## XeF₂ on the clean rutile SnO₂(110) surface, coverage 0.78 per nm², intact
r2SCAN+rVV10 results
remark: at best metastable, as a reacted form is lower in r2SCAN+rVV10
shortest F(adsorbate)-Sn(surface) bond length: 2.14 Å
largest adsorption-induced change in Xe-F bond length: 0.153 Å